Computed values

According to r2SCAN+rVV10, the band of the scissor of CH2 bonded to C and N (mixed with the antisymmetric deformation of CH3 bonded to C; 2 modes per cell) at the reacting site after the step O-SiMe3* + SiH2(NEt2)2 → O-SiH2(NEt2)* + SiMe3(NEt2) (earlier: SiMe3(NMe2) binds at O-H and loses NMe2 as HNMe2) on alpha-cristobalite SiO2 (101) surface carrying 4.9 × 10¹⁴ single silanols/cm² (A_cell = 1.6 nm²) (remark: not checked against measurements; the product may have lower forms) has an infrared intensity (per cell, field normal to the surface) of 0.2 km/mol.